First-principles data

rhombohedral RbPtF6 [R-3, No. 148], on the lattice of KPtF6; r2SCAN+D3(BJ)+SOC; computed band gap 0.00 eV